| formula | space group | functional | result |
|---|---|---|---|
| K3SnTe3 | P21/c | r²SCAN+rVV10 | electrons per atom (filled shells, K 3p) 6.0; band centre from the valence band top (filled shells, K 3p) -13.79 eV; electrons per atom (filled shells, Sn 5s) 1.4; band centre from the valence band top (filled shells, Sn 5s) -7.46 eV; electrons per atom (filled shells, Sn 5p) 2.4; electrons per atom (filled shells, Te 5s) 1.8 |
| barium calcium telluride Ba2CaTe2 | P4/mbm, tetragonal | r²SCAN+rVV10 | electrons per atom (filled shells, Ba 5p) 6.0; band centre from the Fermi level (filled shells, Ba 5p) -14.76 eV; electrons per atom (filled shells, Te 5s) 1.9; band centre from the Fermi level (filled shells, Te 5s) -11.90 eV; electrons per atom (filled shells, Te 5p) 5.4; band centre from the Fermi level (filled shells, Te 5p) -3.65 eV |
| Na2PO2N | Cmc21 | r²SCAN | electrons per atom (filled shells, P 3p) 1.3; band centre from the valence band top (filled shells, P 3p) -5.78 eV; electrons per atom (filled shells, O 2p) 5.2; band centre from the valence band top (filled shells, O 2p) -3.14 eV; electrons per atom (filled shells, N 2p) 4.6; band centre from the valence band top (filled shells, N 2p) -2.68 eV |
| silver copper mercury fluoride Ag2CuHgF6 | P21/c, monoclinic | r²SCAN+U | electrons per atom (filled shells, F 2p) 5.7; band centre from the valence band top (filled shells, F 2p) -3.78 eV |
| rubidium dysprosium silver telluride RbDy2Ag3Te5 | Cmcm, orthorhombic | r²SCAN+rVV10 | electrons per atom (filled shells, Rb 4p) 6.0; band centre from the valence band top (filled shells, Rb 4p) -11.54 eV; electrons per atom (filled shells, Ag 4d) 9.9; band centre from the valence band top (filled shells, Ag 4d) -4.47 eV; electrons per atom (filled shells, Dy 5d) 2.0; electrons per atom (filled shells, Te 5s) 1.8 |
| YAu4Bi | P6/mmm | r²SCAN | electrons per atom (filled shells, Bi 6p) 3.3; band centre from the Fermi level (filled shells, Bi 6p) -3.40 eV |
| ZrAl2B6 | P6/mmm | r²SCAN | electrons per atom (filled shells, Zr 4d) 3.2; band centre from the Fermi level (filled shells, Zr 4d) -4.28 eV; electrons per atom (filled shells, Al 3p) 1.4; band centre from the Fermi level (filled shells, Al 3p) -7.72 eV; electrons per atom (filled shells, B 2p) 2.6; band centre from the Fermi level (filled shells, B 2p) -5.57 eV |
| VFeLaCaO6 | Pc, monoclinic | r²SCAN+U | electrons per atom (filled shells, V 3d) 2.9; band centre from the valence band top (filled shells, V 3d) -3.78 eV; electrons per atom (filled shells, O 2p) 5.0; band centre from the valence band top (filled shells, O 2p) -3.60 eV |
| PbC4NH5S2 | P-1, triclinic | r²SCAN | electrons per atom (filled shells, N 2p) 4.0; band centre from the valence band top (filled shells, N 2p) -6.13 eV; electrons per atom (filled shells, H 1s) 0.6; band centre from the valence band top (filled shells, H 1s) -6.78 eV; electrons per atom (filled shells, Pb 6s) 1.9; band centre from the valence band top (filled shells, Pb 6s) -7.28 eV |
| InAlN2 | Pmc21 | r²SCAN | electrons per atom (filled shells, In 5s) 0.7; band centre from the valence band top (filled shells, In 5s) -5.54 eV; electrons per atom (filled shells, In 5p) 1.0; band centre from the valence band top (filled shells, In 5p) -2.73 eV; electrons per atom (filled shells, Al 3p) 0.8; band centre from the valence band top (filled shells, Al 3p) -3.25 eV |
| Co3Ni4Pt2 intermetallic | C2/m, monoclinic | r²SCAN | electrons per atom (filled shells, Co 3d) 7.7; band centre from the Fermi level (filled shells, Co 3d) -2.78 eV; electrons per atom (filled shells, Ni 3d) 8.8; band centre from the Fermi level (filled shells, Ni 3d) -2.28 eV; electrons per atom (filled shells, Pt 5d) 9.0; band centre from the Fermi level (filled shells, Pt 5d) -4.15 eV |
| La8Sb4Te3 | C2/m, monoclinic | r²SCAN+rVV10 | electrons per atom (filled shells, Sb 5p) 3.7; band centre from the Fermi level (filled shells, Sb 5p) -2.38 eV; electrons per atom (filled shells, Te 5s) 1.6; band centre from the Fermi level (filled shells, Te 5s) -12.04 eV; electrons per atom (filled shells, Te 5p) 4.4; band centre from the Fermi level (filled shells, Te 5p) -3.83 eV |